H interstitial near the Si(001) interface with SiO<sub>2</sub>, 7.1 Å deep in the Si from interface 1, bonds to 2 Si at charge +1 vs. 1 Si at charge -1
functional: DFT-HSE06
remark: one site in one model; its depth differs with its charge; this method missed its lab check
effective U for charge state 0: -0.26 eV

monoclinic (P21/c) ZrO2 with La on 3.12% of the cation sites, Y on 3.12% of the cation sites and compensating vacancies on 1.56% of the O sites, stress-free, one quasi-random Zr30LaYO63 cell
functional: DFT (LDA)
remark: not checked against measurements
calculated energy band gap (counting any defect levels): 3.4 eV

nonpolar o-phase (Pbcn) HfO<sub>2</sub> (111) film with 5 layers of metal ions and vacuum on both sides, indices based on a 4.9 × 5.7 × 5.2 Å unit cell, +3% in-plane biaxial strain, no adsorbates
functional: r2SCAN+rVV10
remark: the same calculation in HSE06 missed its lab check; the k-mesh can miss a band edge
IP (bulk VBM, average of both sides): 7.60 eV

Ge-Si bond-breaking step in wet etching of SiGe (modeled by the Ge(GeH<sub>3</sub>)(SiH<sub>3</sub>)(OH)-SiH<sub>3</sub> cluster) by liquid water, direct reaction in pure water with 3 more waters included explicitly, no intermediate adduct
functional: LC-ωPBE-D3(BJ)/SMD//B3LYP-D4
remark: this method missed its lab check; ωB97M-V's barriers for Ge and SiGe are far above those from measured etch rates
maximum Gibbs energy rise from the reactants or any minimum to a later transition state at 25 °C: 175.9 kJ mol⁻¹
log10 of the Eyring rate constant per bond (s⁻¹) in pure water at 25 °C: -18.0

ZrO<sub>2</sub> in the polar orthorhombic phase (space group Pca2_1, No. 29) with uncompensated V_O on 1.56% of O sites, cell and ions relaxed to zero stress, Zr<sub>32</sub>O<sub>63</sub> cell, single-domain state, 1 along the long axis, 3 along P measured from the fluorite phase
functional: DFT-HSE06
remark: not checked against measurements
elastic stiffness constant C<sub>11</sub>: 354 GPa
elastic stiffness constant C<sub>22</sub>: 396 GPa
elastic stiffness constant C<sub>33</sub>: 382 GPa
elastic stiffness constant C<sub>23</sub>: 127 GPa
elastic stiffness constant C<sub>13</sub>: 101 GPa
elastic stiffness constant C<sub>12</sub>: 137 GPa

gaseous SiMe3(Me-amd), name: (N,N'-dimethylacetamidinato)trimethylsilane
functional: ωB97M-V//ωB97X-D3(BJ)
remark: not checked against measurements
IP_vert: 7.80 eV
IP_ad: 7.43 eV

the gas-phase reaction MoOCl4 + Si(OH)(OSiH3)3 → Mo(OSi(OSiH3)3)(OH)Cl4, second reactant: a molecular model of a lone silanol; surface modeled: silica
functional: ωB97M-V//ωB97X-D3(BJ)
remark: not checked against measurements
enthalpy of reaction at 298 K: 27.7 kJ mol⁻¹
Gibbs free energy of reaction at 100 °C and 1 bar: 106.5 kJ mol⁻¹
Gibbs free energy of reaction at 200 °C and 1 bar: 127.9 kJ mol⁻¹
Gibbs free energy of reaction at 300 °C and 1 bar: 149.0 kJ mol⁻¹
Gibbs free energy of reaction at 400 °C and 1 bar: 169.9 kJ mol⁻¹

perovskite BaTiO<sub>3</sub> with 1 Ga_Ti and 1 Nb_Ti substitutions in 8 formula units, lowest-energy config. found, stress = 0, SG Cm
functional: DD-PBE0 on r2SCAN+rVV10 geometries
remark: not checked against measurements
calculated energy band gap: 3.5 eV

gas-phase dissociation SeH(tBu) → SeH + tBu
functional: CCSD(T)//ωB97X-D3(BJ)
remark: not checked against measurements
bond dissociation energy at 0 K: 2.58 eV

gas-phase reaction Ag(NH2) → Ag + NH2
functional: a collision-limit estimate on PBE0-D3(BJ)
remark: not checked against measurements
log10 of an upper bound on the high-pressure rate constant in s⁻¹ at 200 °C: -3.1
log10 of an upper bound on the high-pressure rate constant in s⁻¹ at 300 °C: 0.2
log10 of an upper bound on the high-pressure rate constant in s⁻¹ at 400 °C: 2.4

orthorhombic GeSe, point defect H<sub>Se</sub>
functional: r2SCAN+rVV10 with HSE06 band edges
remark: this method missed its lab check
highest stable defect charge state: 1 e
lowest stable charge state: -1 e

polar orthorhombic (Pca21) Hf<sub>0.5</sub>Zr<sub>0.5</sub>O<sub>2</sub> with La on 18.8% of the cation sites and compensating vacancies on 4.69% of the O sites, relaxed lattice parameters and positions (zero stress), one Hf<sub>13</sub>Zr<sub>13</sub>La<sub>6</sub>O<sub>61</sub> SQS, no configurational averaging
functional: DFT-PBEsol
remark: not checked against measurements
ε<sub>∞</sub> (mean): 5.18

α-cristobalite SiO<sub>2</sub>(101) surface with 4.9 NH<sub>2</sub>/nm², band of the Si-N stretch of NH2 bonded to Si (mixed with the motion of the slab's own bonds; one mode per cell) at the reacting site after the step N-H* + Hf(NEtMe)4 → N-Hf(NEtMe)3* + HNEtMe, 1.6 nm² surface cell
functional: DFT-PBEsol
remark: not checked against measurements; one of several forms of this termination; the product may have lower forms; rough, from few k-points
total in-plane IR intensity per cell (both components added): 40 km/mol

SiBrI<sub>2</sub> adsorbate on TaSi<sub>2</sub>(10-12), Si-terminated
functional: optB88-vdW//rev-vdW-DF2
remark: the same calculation in rev-vdW-DF2 missed its lab check
formation energy w.r.t. HBr(g) + SiH<sub>4</sub>(g) + HI(g) + H<sub>2</sub>(g): -3.59 eV

Ni(acac)2* → Ni(acac)* + acac* on Ni(111), acac: acetylacetonate
functional: r2SCAN+rVV10//rev-vdW-DF2
remark: the same calculation in rev-vdW-DF2 missed its lab check; its magnetic state may differ from rev-vdW-DF2's; close to its periodic image, so may depend on the cell's size; no saddle, and the path may rise further
E<sub>max</sub>(proposed path) − E(adsorbed reactant): 0.39 eV

one added water molecule (whole or as two hydroxyls) in amorphous In-Ga-Zn oxide (In:Ga:Zn = 3:1:1), at a site beside a void where it rests at charge 0 as two hydroxyls, with O bonded to In at 2.15 Å, In at 2.19 Å, In at 2.23 Å, and O bonded to Ga at 2.14 Å, In at 2.25 Å, In at 2.32 Å
functional: DFT-HSE06
remark: a learned potential made the glass; not checked against measurements, and a related check on crystals missed; one site in one model
energy change on splitting the molecule into two hydroxyl groups: -0.75 eV